Simulation summary

| formula | system | method | remark | result |
|---|---|---|---|---|
| 6-atom Mg cluster adsorbed on Si(111) whose top Si atoms each carry one CH₃ | most stable isomer not lying flat on the surface | r²SCAN+rVV10 | the heaped form may be barely stable, or a saddle | shortest Mg-Mg distance within the cluster 2.90 Å; shortest distance to a surface H atom 2.96 Å; net Bader charge on the cluster 0.15 e; net Hirshfeld spin moment on the cluster 0.0 μB; adhesion energy against the free cluster frozen in this shape (positive if bound) 0.51 eV |
| cluster of 6 Mg atoms on a single layer of 1T-HfS₂ | most stable isomer not lying flat on the surface | r²SCAN+rVV10 | - | shortest Mg-Mg distance within the cluster 2.85 Å; shortest distance to a surface S atom 2.52 Å; net Hirshfeld spin moment on the cluster 0.0 μB; adhesion energy against the free cluster frozen in this shape (positive if bound) 6.92 eV |